## BaPdO2 [#63]
DFT-r2SCAN results
mass per unit volume: 6.02 g/cm^3
energy relative to competing phases: 21 meV per atom
cohesive energy: 4.76 eV atom⁻¹